Simulation summary

Q: What does PBE+D3 give for CdInGaSe₄ in I-4, No. 82 (remark: doubtful: it includes the strain energy of another functional's geometry)?
A: The mixing enthalpy with respect to I-4 CdIn₂Se₄ and I-4 CdGa₂Se₄ is -3.902 meV/atom.